We ran DFT (LDA) on Li2PbPH (Cmcm) (remark: doubtful: it includes the strain energy of another functional's geometry) and found that its formation energy is -0.27 eV/atom.